Computed values

With HSE06, we obtain for a boron-on-silicon substitution paired with a silicon vacancy in beta-SiC (remark: B_Si–v_Si(0) can rearrange into a lower defect; B_Si–v_Si can rearrange into a lower defect) a total magnetisation (charge state 0) of 1 Bohr magnetons. With HSE06, we obtain for a nitrogen-on-oxygen substitution paired with lithium at an interstitial site in α-quartz SiO2 (P3221, no. 154) (remark: the host may rearrange around N_O–Li_i(-2); some electrons of N_O–Li_i(-2) may be the host's own) a total magnetisation (charge state -2) of 0 Bohr magnetons.